Simulation summary

The reaction In* + 3 F* + 2 SiI4(g) → In vacancy + InFI2(g) + 2 SiFI3(g) at a top In atom (originally bonded to 3 O and 3 F) on fluorinated (111) facet of bixbyite In₂O₃ carrying 3.4 F per square nanometre (surface area of 1.78 nm² per cell) was studied in RPBE//r²SCAN+rVV10 (remark: r2SCAN+rVV10 missed its lab check on which materials etch), where its overall ΔE per removed atom equals 1.04 eV.
The reaction Hf* + 4 F* + SiI4(g) → Hf vacancy + HfF3I(g) + SiFI3(g) at a top Hf atom (originally bonded to already come out onto the surface, 6.3 Å from its site, and has 6 F) on fluorinated monoclinic HfO2(-111), with 18.3 F per nm² (in a rebuilt form of the surface, 1.31 nm² cell) was studied in HSE06-D3(BJ)//r²SCAN+rVV10 (remark: r2SCAN+rVV10 missed its lab check on which materials etch; the surface has many rebuilt forms, and lower ones may exist; the surface is metastable, as it has a lower form), where its overall ΔE per removed atom equals 2.49 eV.